First-principles data

| formula | space group | theory | result |
|---|---|---|---|
| Hf2MoRu3Si3 | Amm2 | r²SCAN | ρ_calc 10.37 g/cm³; average nearest-neighbor distance 2.521 Å; length of lattice vector a 3.679 Å; b 10.96 Å; c-axis lattice parameter 6.675 Å; average nearest-neighbor distance at the 11-coordinate Hf site 2.838 Å |
| GeZr2O6 | I4/mmm | GGA-PBEsol | ρ_calc 6.256 g/cm³; average nearest-neighbor distance 2.148 Å; length of lattice vector a 3.527 Å; c-axis lattice parameter 14.98 Å; average nearest-neighbor distance at the 8-coordinate Ge site 2.127 Å |